DFT results

monoclinic ZnWO₄ by PET-OMAD-S (machine-learned potential) => lowest zone-center optical phonon frequency (negative if imaginary) 87.58 cm^-1
Bi3 S3 Sb1 Te3 (Pm) by PET-OMat-S+D3(BJ) (machine-learned potential) => lowest zone-center optical phonon frequency (negative if imaginary) 24.15 cm^-1
Bi1 Na1 O6 Zr2 (R3) by r2SCAN => lowest zone-center optical phonon frequency (negative if imaginary) 107.1 cm^-1
Ag1 Cd1 Sr2 (Amm2), with the lattice vectors of Sr₂AgZn by PET-OMAD-S (machine-learned potential) => lowest zone-center optical phonon frequency (negative if imaginary) 72.82 cm^-1
Au2 Ge2 Y1 (I4/mmm), with the lattice vectors of YPd₂Ge₂ by PET-OMAD-S (machine-learned potential) => lowest zone-center optical phonon frequency (negative if imaginary) -33.44 cm^-1
Er1 Ge1 S1 (P4/nmm) by MACE-MPA-0 (machine-learned potential) => lowest zone-center optical phonon frequency (negative if imaginary) 48.18 cm^-1
Ca2 Pb1 Sb2 (Immm) by HSE06 => lowest zone-center optical phonon frequency (negative if imaginary) 59.22 cm^-1
LaH2Br (R-3m) by r2SCAN+D3(BJ) => lowest zone-center optical phonon frequency (negative if imaginary) 42.19 cm^-1
Ga3AlNSb3 (Pmm2) by r2SCAN => lowest zone-center optical phonon frequency (negative if imaginary) -83.73 cm^-1
Ca1 Cs1 H4 Na1 (I4mm) by PBEsol+D3(BJ) => lowest zone-center optical phonon frequency (negative if imaginary) -221.0 cm^-1, average electronic part of the relative permittivity 3.541, orientationally averaged refractive index in the long-wavelength limit 1.882, linear birefringence (e-ray index minus o-ray index) -0.009
Al4 O7 Sr1 (C2/c), uniaxial [010] strain of +2%, laterally clamped by PBEsol => lowest zone-center optical phonon frequency (negative if imaginary) 98.64 cm^-1, average electronic part of the relative permittivity 2.837, orientationally averaged refractive index in the long-wavelength limit 1.684 [experiment: unstrained Al4 O7 Sr1 (C2/c): refractive index 1.623 (at 589 nm, middle principal value)]
Ti₂CSi MAX phase, (0001) biaxial strain, ε_∥ = +1.5%, ε_⊥ = 0 by r2SCAN => lowest zone-center optical phonon frequency (negative if imaginary) 115.8 cm^-1
KPF6 (R-3) by PBEsol => lowest zone-center optical phonon frequency (negative if imaginary) 18.16 cm^-1, average electronic part of the relative permittivity 1.897, orientationally averaged refractive index in the long-wavelength limit 1.377, linear birefringence (e-ray index minus o-ray index) 0.014
Br6 Sr1 Th1 (R-3) by r2SCAN => lowest zone-center optical phonon frequency (negative if imaginary) 36.88 cm^-1
CsZn4P2As (P4/mmm), on the lattice of CsCd4P2As by PBEsol => lowest zone-center optical phonon frequency (negative if imaginary) 12.59 cm^-1
Ge1 O3 Ti1 (R-3) by r2SCAN => lowest zone-center optical phonon frequency (negative if imaginary) 107.4 cm^-1, lattice thermal conductivity (κ_xx + κ_yy + κ_zz)/3 at 300 K 11.00 W/mK, lattice thermal conductivity κ_⊥ (normal to c) at 300 K 15.60 W/mK, average lattice thermal conductivity of the isotopically pure crystal at 300 K 11.11 W/mK